DFT results

According to B3LYP-D4/C-PCM, the TS for Ga-N bond rupture in Ga(OH)F(H2O)-NHGa(OH)2(H2O) (cluster model of GaN) by aqueous OH⁻ (3 further explicit waters, etchant at 1 mol/L, hydrolysis; at this point: Ga-N breaks) has a Ga-N distance (bond to the leaving group) of 2.994 Å and a magnitude of the imaginary frequency of 112 cm-1.